DFT results

AtCl3 in Cmc21, O substituting for Cl (site 3 of 3), 1 in 24 by DSH => theoretical HOMO-LUMO energy gap ΔE<sub>HL</sub> 2.522 eV, net μ<sub>spin</sub> per cell 1 μ_B, largest local spin magnetic moment μ<sub>spin</sub> 0.660 μ_B
In4GaPAs4 in Cm, Sb substituting for As (site 4 of 4), 25% Sb by r2SCAN => theoretical HOMO-LUMO energy gap ΔE<sub>HL</sub> 0.072 eV
ordered Mg<sub>0.25</sub>Hg<sub>0.75</sub>Te in R3m, Cd substituting for Hg (site 2 of 3), x_Cd = 16.7% by PBEsol => theoretical HOMO-LUMO energy gap ΔE<sub>HL</sub> 0.000 eV
tialite (Al<sub>2</sub>TiO<sub>5</sub>), Ru substituting for Ti, x_Ru = 16.7% by LDA => theoretical HOMO-LUMO energy gap ΔE<sub>HL</sub> 0.000 eV
Pb<sub>4</sub>SnS<sub>3</sub>Se<sub>2</sub> in Imm2, Ag substituting for Pb (site 4 of 4), 1 of 12 replaced by PBEsol => theoretical HOMO-LUMO energy gap ΔE<sub>HL</sub> 0.000 eV
TiSe5 in Cmcm, Te substituting for Se (3-fold site), 3.33% Te by HSE12s (remark: doubtful: the k-points may have missed a band edge, or a crossing of bands) => theoretical HOMO-LUMO energy gap ΔE<sub>HL</sub> 0.032 eV
BaGa4O7 in C2/c, neutral Ga vacancy (site 2 of 2), 24-atom cell by r2SCAN => theoretical HOMO-LUMO energy gap ΔE<sub>HL</sub> 0.644 eV
HfRh<sub>3</sub>B (hafnium rhodium boride) in Pm-3m by r²SCAN+rVV10 => theoretical HOMO-LUMO energy gap ΔE<sub>HL</sub> 0.000 eV